As2S3, sheet
functional: revPBE+D3
conduction band minimum below the vacuum level: 4.50 eV

BiSbSeTe2, sheet, +2% biaxial strain in its plane
functional: HSEsol
conduction band minimum below the vacuum level: 4.84 eV

ZrSSe, freestanding sheet
functional: MS2
conduction band minimum below the vacuum level: 5.20 eV

CdSMoO6, freestanding sheet
functional: r²SCAN+rVV10
conduction band minimum below the vacuum level: 5.83 eV

BiCl3, sheet, on the lattice of YCl3
functional: DFT-PBEsol
conduction band minimum below the vacuum level: 4.21 eV

MoSe2, freestanding sheet, +2.4% uniaxial strain in its plane, at right angles to a shortest lattice vector
functional: TPSS
conduction band minimum below the vacuum level: 3.99 eV

MnCl3, sheet
functional: DFT-r2SCAN
conduction band minimum below the vacuum level: 6.38 eV

WV2MoO10, sheet, +1% biaxial strain in its plane
functional: rev-vdW-DF2
conduction band minimum below the vacuum level: 5.69 eV

CdCl2, sheet, +2% biaxial strain in its plane
functional: vdW-DF2
conduction band minimum below the vacuum level: 5.00 eV

WMoS4, sheet, +2% uniaxial strain along a shortest lattice vector, other dimensions held
functional: DFT-PBEsol
conduction band minimum below the vacuum level: 4.16 eV

W2Mo2S5Se3, freestanding sheet, +3.6% uniaxial strain in its plane, at right angles to a shortest lattice vector
functional: DFT (LDA)
remark: doubtful
conduction band minimum below the vacuum level: 4.22 eV

ZrTiS6, freestanding sheet, +4.5% biaxial strain in its plane
functional: DFT-PBEsol
remark: doubtful
conduction band minimum below the vacuum level: 5.17 eV

Hf2PtSnS8, freestanding sheet
functional: DFT-r2SCAN
conduction band minimum below the vacuum level: 5.33 eV

Bi2S3, freestanding sheet, +1% biaxial strain in its plane
functional: SCAN
conduction band minimum below the vacuum level: 4.57 eV

In6TeS5, freestanding sheet, +1.5% uniaxial strain along a shortest lattice vector
functional: r²SCAN+rVV10
remark: doubtful
conduction band minimum below the vacuum level: 4.27 eV

Zr2SnPtSe8, freestanding sheet, +0.8% uniaxial strain along a shortest lattice vector
functional: DFT-PBE
conduction band minimum below the vacuum level: 5.04 eV

Hf2TiSnS8, freestanding sheet, +3.2% biaxial strain in its plane
functional: DFT-PBEsol
conduction band minimum below the vacuum level: 5.81 eV

NbMo2ReS8, sheet
functional: DFT-PBEsol
conduction band minimum below the vacuum level: 4.46 eV

SnPtS2Se2, freestanding sheet, +0.8% biaxial strain in its plane
functional: DFT-HSE06
remark: doubtful: the k-points may have missed a band edge, or a crossing of bands
conduction band minimum below the vacuum level: 4.55 eV

HfSSe, freestanding sheet
functional: DFT-r2SCAN
conduction band minimum below the vacuum level: 5.13 eV

InSe, freestanding sheet
functional: DFT-PBE
conduction band minimum below the vacuum level: 4.67 eV

MoSeTe, freestanding sheet
functional: DFT (LDA)
conduction band minimum below the vacuum level: 4.16 eV

Al6Se5S, freestanding sheet, +2% biaxial strain in its plane
functional: LAK
conduction band minimum below the vacuum level: 3.57 eV

Mo2SSe3, freestanding sheet, +1% uniaxial strain in its plane, at right angles to a shortest lattice vector
functional: DFT-r2SCAN
remark: doubtful
conduction band minimum below the vacuum level: 3.81 eV

GeBi2S2Te2, sheet
functional: HSE06@PBE
remark: doubtful: the step to a band edge, which was taken from another method's bands, may not hold here
conduction band minimum below the vacuum level: 4.99 eV

W2MoS6, sheet
functional: DFT-r2SCAN
conduction band minimum below the vacuum level: 3.95 eV

Sb2S3, sheet
functional: r²SCAN+D3(BJ)
conduction band minimum below the vacuum level: 4.88 eV

Sc2SeTe2, sheet
functional: DFT-PBE
conduction band minimum below the vacuum level: 4.92 eV

MoO3, freestanding sheet, +0.75% biaxial strain in its plane
functional: DFT-PBEsol
conduction band minimum below the vacuum level: 6.74 eV

W2HfS3Se3, freestanding sheet
functional: vdW-DF
remark: doubtful
conduction band minimum below the vacuum level: 5.41 eV

PtSe2, sheet, -0.75% biaxial strain in its plane
functional: DFT-PBEsol
conduction band minimum below the vacuum level: 4.31 eV

GaCl3, freestanding sheet
functional: DFT (LDA)
conduction band minimum below the vacuum level: 4.51 eV